Calculated properties

At the r2SCAN level, monoclinic AuBO₃ (C2/m) shows an atomic volume of 12.7 Å3/atom.
According to r2SCAN, hexagonal BaAu₂H (P6̄m2) has a line resistivity at 8 nm linewidth and 300 K (square cross-section, r2SCAN) of 34.7 micro-ohm cm.